1. Al-substituted anatase TiO$_{2}$ with 2 Al on the Ti sublattice and 1 vacancy on the O sublattice per 12 f.u., one SQS supercell relaxed to zero stress, P1 symmetry, parent anatase axes, a ≤ b: PBEsol on r²SCAN+rVV10 geometries (remark: this method missed its lab check) high-frequency dielectric constant along a 5.80, clamped-ion permittivity along the b axis 5.45, optical dielectric constant along the c axis 5.49